Simulation summary

F5 Hg2 Te1 (Cm, monoclinic), wavelength: 633, thickness: 10 by r2SCAN => color coordinate a* -5, b* (yellowness/blueness) 39, C*_ab 39, total solar absorptance of a smooth, flat surface 57 %, visible light transmittance of a film 10 nm thick 97 %, width of the hyperbolic energy window 1.95 eV
Ga2 Ta3 (P4/mbm, tetragonal) by r2SCAN+rVV10 => density 13.91 g/cm³, energy relative to the most stable decomposition products -44 meV/atom, E_coh 6.54 eV per atom, electronic DOS g(E_F) 0.29 per eV per atom
Ca1 O4 W1 (I41/amd, tetragonal), (310) facet by r2SCAN => surface energy γ 0.5 J/m^2
Co3 Cs2 Nb1 S4 (C222, orthorhombic) by r2SCAN => density 5.16 g/cm³, energy relative to the most stable decomposition products 174 meV/atom, E_coh 4.22 eV per atom, electronic DOS g(E_F) 0.28 per eV per atom
O3-NaVO2 by r2SCAN => density 4.27 g/cm³, energy relative to the most stable decomposition products -45 meV/atom
As1 Cs2 Rb1 Te3 (C2/c, monoclinic), (331) facet by r2SCAN+rVV10 (remark: perhaps lowered by a distortion) => surface energy γ 0.3 J/m^2
Bi1 O19 Ta7 (P-6c2, hexagonal) by HSE06 => theoretical band gap E_g 4.4 eV
Ba3 Bi1 N4 (Immm, orthorhombic), start: r²SCAN by G₀W₀@r2SCAN => G0W0 quasiparticle weight at the Fermi level (r2SCAN starting point) 0.57, G0W0 band narrowing at the Fermi level (r2SCAN starting point) 1 %, occupied band width W_occ (G0W0 starting from r²SCAN) 2.16 eV